According to HSE06-D3(BJ)//r2SCAN+rVV10, (cyclopentadienyl)tris(dimethylamido)hafnium adsorbed on a full inhibitor layer of 2,2,6,6-tetramethyl-3,5-heptanedione (enol) (bound by Hthd + OH* → C11H19O2* + H2O; 1.7 per nm²), less one molecule per cell, on OH-terminated amorphous HfO2 (6.7 OH nm⁻²) (1.19 nm² supercell) (remark: not checked against measurements; one patch of a glass that a learned potential made) has a molecular E_ads, negative for exothermic adsorption of -1.34 eV.
According to rev-vdW-DF2//r2SCAN+rVV10, bis(ethylcyclopentadienyl)ruthenium adsorbed on a full inhibitor layer of 2,2,6,6-tetramethyl-3,5-heptanedione (enol) (bound by Hthd + NH2* → C11H19O2* + NH3; 1.7 per nm²), less one molecule per cell, on NH2/NH-terminated amorphous Si3N4 (4.3 NH2/nm², 4.3 NH/nm²) (1.16 nm² supercell) (remark: not checked against measurements; crowded by its periodic images; one patch of a glass that a learned potential made; the reference layer relaxed to a lower form; the slab has a lower form) has a molecular E_ads, negative for exothermic adsorption of -0.91 eV.
At the r2SCAN+rVV10 level, 3-hexyne adsorbed on OH-terminated amorphous Al2O3 (7.2 OH nm⁻²) (1.11 nm² supercell) (remark: not checked against measurements; includes a surface proton's move; one patch of a glass that a learned potential made; the slab has a lower form) shows a molecular E_ads, negative for exothermic adsorption of -0.84 eV.
At the rev-vdW-DF2//r2SCAN+rVV10 level, H2 adsorbed on a full inhibitor layer of (dimethylamino)trimethylsilane (bound by SiMe3(NMe2) + H* → SiC3H9* + C2H7N; 3.4 per nm²) on OH-terminated amorphous TiO2 (4.1 OH nm⁻²) (1.46 nm² supercell) (remark: r2SCAN+rVV10 missed its lab check on layers' densities and losses; one patch of a glass that a learned potential made) shows a molecular E_ads, negative for exothermic adsorption of -0.09 eV.